We ran HSE06 on a Si dangling bond (backed by two Si and one Ge, a centre of the Pb family) with N in place of the Si near the interface of SiO2 on pseudomorphic Si0.5Ge0.5(001) with the in-plane lattice constant of Si (0.9 angstroms inside the Si0.5Ge0.5 from interface 1) (remark: one site in one model; not checked against measurements) and found that its passivation reaction energy (negative if exothermic) exchanging atoms with N2 molecules and Si (Fermi level at mid-gap of Si0.5Ge0.5) is -1.54 eV.